DFT results

r²SCAN+rVV10 gives aniline adsorbed on Cu(100), with half a layer of Cl in fourfold hollows (c(2×2)) (coverage 0.99 per nm², intact) a shortest nonbonded C···Cl distance between adsorbate C and surface Cl of 3.26 Å and a largest adsorption-induced change in C-N bond length of -0.011 Å.